Computed values

Lu2GeSiO7 [Cm], neutral Lu vacancy, 33-atom cell by PBEsol => theoretical largest energy gap near the Fermi level 3.980 eV, theoretical ε(lowest unoccupied) − ε(highest occupied) 0.000 eV